{"compound": "amorphous InGaZnO4 with 6.9 OH per nm²", "system": "Si atom (in Cl5Si2; bonded to 2 Cl and Si, and to O of the surface) of reacted Si2Cl6 (split into Cl5Si2 (on O) and Cl (on Ga)), coverage 0.86 per nm²", "method": "r2SCAN ΔSCF on r2SCAN+rVV10 geometries", "remark": "not checked against measurements; one small patch, and a learned potential made the glass; the surface is metastable, as it has a lower form; other products may be lower", "ΔBE(Si 2p3/2) vs. Si bonded to 3 Cl and Si in Si₂Cl₆(g) [eV]": -1.75, "initial-state contribution to the Si 2p3/2 core-level shift relative to Si bonded to 3 Cl and Si in gas-phase Si₂Cl₆ [eV]": -0.83, "ΔBE_final-state(Si 2p3/2) vs. Si bonded to 3 Cl and Si in Si₂Cl₆(g) [eV]": -0.92}
{"compound": "hydroxylated α-Al2O3(0001), with 15.3 bridging OH per nm²", "system": "Si atom (in C3H7Cl2Si; bonded to C and 2 Cl, and to O of the surface) of the adsorbed product of the step O-H* + Si(nPr)Cl3 → O-Si(nPr)Cl2* + HCl, coverage 0.73 per nm²", "method": "r2SCAN ΔSCF on r2SCAN+rVV10 geometries", "remark": "not checked against measurements; the product may have lower forms", "core-level Si 2p3/2 binding-energy shift (relative to Si bonded to C and 3 Cl in gaseous Si(nPr)Cl3) [eV]": -2.33, "initial-state part of the Si 2p3/2 shift (relative to Si bonded to C and 3 Cl in gaseous Si(nPr)Cl3) [eV]": -1.58, "final-state (screening) part of the Si 2p3/2 shift (relative to Si bonded to C and 3 Cl in gaseous Si(nPr)Cl3) [eV]": -0.75}
{"compound": "clean Ir(111) surface", "system": "Si atom (bonded to 3 C and Cl) of intact adsorbed SiMe3Cl, surface coverage 0.98 nm⁻²", "method": "PBEsol ΔSCF on r2SCAN+rVV10 geometries", "remark": "not checked against measurements; at best metastable, as a reacted form is lower", "Si 2p3/2 XPS chemical shift vs. Si bonded to 3 C and Cl in TMCS vapor with the work function of the adsorbate-free surface added [eV]": -0.41}
{"compound": "dried amorphous SiO2, with strained, exposed Si and 1.4 free OH per nm²", "system": "Si atom (in C3H9Si; bonded to 3 C, and to O of the surface) of reacted SiHMe3 (split into C3H9Si (on O) and H (on Si)), coverage 0.69 per nm²", "method": "PBEsol ΔSCF on r2SCAN+rVV10 geometries", "remark": "not checked against measurements; one small patch, and a learned potential made the glass; the surface is metastable, as it has a lower form; other products may be lower", "core-level Si 2p3/2 binding-energy shift (relative to Si bonded to H and 3 C in gaseous SiHMe3) [eV]": 0.51}
{"compound": "OH-terminated amorphous HfO₂ (6.7 OH nm⁻²)", "system": "Si atom (bonded to N and 3 C) of intact adsorbed trimethyl(pyrrolidino)silane, surface coverage 0.84 nm⁻²", "method": "r2SCAN ΔSCF on r2SCAN+rVV10 geometries", "remark": "not checked against measurements; one small patch, and a learned potential made the glass", "core-level Si 2p3/2 binding-energy shift (relative to Si bonded to N and 3 C in gaseous SiMe3(NC4H8)) [eV]": -0.35, "initial-state part of the Si 2p3/2 shift (relative to Si bonded to N and 3 C in gaseous SiMe3(NC4H8)) [eV]": 0.66, "final-state (screening) part of the Si 2p3/2 shift (relative to Si bonded to N and 3 C in gaseous SiMe3(NC4H8)) [eV]": -1.01}
{"compound": "unpassivated silicon (100) in the p(2×2) tilted-dimer structure", "system": "Si atom (bonded to F and 3 C) of intact adsorbed SiMe3F, surface coverage 0.85 nm⁻²", "method": "PBEsol ΔSCF on r2SCAN+rVV10 geometries", "remark": "not checked against measurements; at best metastable, as a reacted form is lower; less sure, as electrons probably drifted into a level that the hole pulls down", "core-level Si 2p3/2 binding-energy shift (relative to Si bonded to F and 3 C in gaseous SiMe3F) [eV]": 0.15}
{"compound": "amorphous Si3N4 with 4.3 NH2 and 4.3 NH per nm²", "system": "Si atom (in C3H9Si; bonded to 3 C, and to N of the surface) of the adsorbed product of the step N-H* + SiMe3(NMe2) → N-SiMe3* + HNMe2, coverage 0.86 per nm²", "method": "HSE06 ΔSCF on r2SCAN+rVV10 geometries", "remark": "not checked against measurements; one small patch, and a learned potential made the glass; the surface is metastable, as it has a lower form; the product may have lower forms", "Si 2p3/2 binding energy shift with respect to Si bound to one N and 3 C in gaseous (dimethylamino)trimethylsilane [eV]": -1.36}
{"compound": "pristine NiAl(110)", "system": "Si atom (bonded to H and N, and to 2 Ni of the surface) of intact adsorbed SiH3(NiPr2), surface coverage 1.08 nm⁻²", "method": "RPBE ΔSCF on r2SCAN+rVV10 geometries", "remark": "not checked against measurements; partly dissociated, with a bond stretched by over 18%", "Si 2p3/2 core-level shift (CLS) referenced to Si coordinated by 3 H and N in gas-phase SiH₃(NiPr₂), aligned to the vacuum level by adding the adsorbate-free surface's work function [eV]": -1.28}
{"compound": "bare monoclinic ZrO2(-111)", "system": "Si atom (in SiH3; bonded to 3 H, and to 2 Zr of the surface) of reacted Si2H6 (split into SiH3 (on O) and SiH3 (on Zr)), coverage 0.75 per nm²", "method": "HSE06 ΔSCF on r2SCAN+rVV10 geometries", "remark": "not checked against measurements; other products may be lower", "ΔBE(Si 2p3/2) vs. Si bonded to 3 H and Si in Si₂H₆(g) [eV]": -2.32}
{"compound": "pristine RuAl(110)", "system": "Si atom (bonded to 3 H and N) of intact adsorbed SiH3(NiPr2), surface coverage 1.00 nm⁻²", "method": "r2SCAN ΔSCF on r2SCAN+rVV10 geometries", "remark": "not checked against measurements; at best metastable, as a reacted form is lower; the hole is probably overscreened in this small cell; a charge-transfer final state, so the main line may lie higher", "Si 2p3/2 core-level shift (CLS) referenced to Si coordinated by 3 H and N in gas-phase SiH₃(NiPr₂), aligned to the vacuum level by adding the adsorbate-free surface's work function [eV]": -0.53, "final-state (screening) part of the Si 2p3/2 shift (relative to Si bonded to 3 H and N in gaseous SiH3(NiPr2), after adding the adsorbate-free surface's work function) [eV]": -1.56}
{"compound": "clean Co(0001) surface", "system": "Si atom (in Cl2Si; bonded to 2 Cl, and to 2 Co of the surface) of reacted SiH2Cl2 (split into Cl2Si (on Co) and 2 × H (on Co)), surface coverage 1.19 nm⁻²", "method": "r2SCAN ΔSCF on r2SCAN+rVV10 geometries", "remark": "not checked against measurements; other products may be lower", "vacuum-referenced Si 2p3/2 binding-energy shift (work function of the adsorbate-free surface added) vs. gas-phase SiH₂Cl₂ (Si bonded to 2 H and 2 Cl) [eV]": -3.43, "initial-state component of the Si 2p3/2 chemical shift with respect to silicon bonded to 2 hydrogen and 2 chlorine atoms in gaseous SiH₂Cl₂, after adding the work function of the surface before adsorption [eV]": 0.20, "final-state (screening) part of the Si 2p3/2 shift (relative to Si bonded to 2 H and 2 Cl in gaseous SiH2Cl2, after adding the adsorbate-free surface's work function) [eV]": -3.63}
{"compound": "TaN(100) (cubic, clean, distorted)", "system": "Si atom (in SiH3; bonded to 3 H, and to 2 Ta of the surface; one of 2 alike) of reacted Si2H6 (split into 2 × SiH3 (on Ta)), surface coverage 0.65 nm⁻²", "method": "RPBE ΔSCF on r2SCAN+rVV10 geometries", "remark": "not checked against measurements; the thin slab distorts; the surface is metastable, as it has a lower form; the slab is probably too thin, so it may be 0.4 eV off; other products may be lower", "work-function-corrected Si 2p3/2 BE shift (adsorbate-free surface Φ added) relative to Si bonded to 3 H and Si in gas-phase Si₂H₆ [eV]": -3.23}
{"compound": "Ru(0001) slab with an ordered (2×2) overlayer of O adatoms in threefold hcp positions (¼ monolayer)", "system": "Si atom (in ClHSi; bonded to H and Cl, and to O and 2 Ru of the surface) of reacted SiH3Cl (split into ClHSi (on O and Ru) and 2 × H (on Ru)), surface coverage 0.99 nm⁻²", "method": "RPBE ΔSCF on r2SCAN+rVV10 geometries", "remark": "not checked against measurements; other products may be lower", "Si 2p3/2 core-level shift (CLS) referenced to Si coordinated by 3 H and Cl in gas-phase SiH₃Cl, aligned to the vacuum level by adding the adsorbate-free surface's work function [eV]": -2.63}
{"compound": "Mo(110)-(2×1)-O (θ = 1/2, 3-fold hollow sites)", "system": "Si atom (in C6H16NSi; bonded to 2 H and N, and to O of the surface) of reacted SiH3(NiPr2) (split into C6H16NSi (on O) and H (on Mo)), surface coverage 0.89 nm⁻²", "method": "PBEsol ΔSCF on r2SCAN+rVV10 geometries", "remark": "not checked against measurements; other products may be lower", "Si 2p3/2 core-level shift (CLS) referenced to Si coordinated by 3 H and N in gas-phase SiH₃(NiPr₂), aligned to the vacuum level by adding the adsorbate-free surface's work function [eV]": -0.06}
{"compound": "p(2×2) asymmetric-dimer phase of clean Si₀.₅Ge₀.₅(100)", "system": "Si atom (in C4H12NSi; bonded to 2 C and N, and to Ge of the surface) of reacted SiMe2(NMe2)2 (split into C4H12NSi (on Ge and Si) and C2H6N (on Si)), surface coverage 0.82 nm⁻²", "method": "r2SCAN ΔSCF on r2SCAN+rVV10 geometries", "remark": "not checked against measurements; one random arrangement of the alloy; other products may be lower", "ΔE_b(Si 2p3/2) vs. gas-phase (CH3)2Si[N(CH3)2]2 (Si bonded to 2 N and 2 C) [eV]": 0.13, "initial-state part of the Si 2p3/2 shift (relative to Si bonded to 2 N and 2 C in gaseous SiMe2(NMe2)2) [eV]": 2.42, "final-state (screening) part of the Si 2p3/2 shift (relative to Si bonded to 2 N and 2 C in gaseous SiMe2(NMe2)2) [eV]": -2.29}
{"compound": "bare MgO(100)", "system": "Si atom (bonded to 2 H and 2 Cl, and to O of the surface) of intact adsorbed SiH2Cl2, coverage 0.71 per nm²", "method": "PBEsol ΔSCF on r2SCAN+rVV10 geometries", "remark": "not checked against measurements; a bond of the surface opens", "ΔBE(Si 2p3/2) vs. Si bonded to 2 H and 2 Cl in SiH₂Cl₂(g) [eV]": -2.56}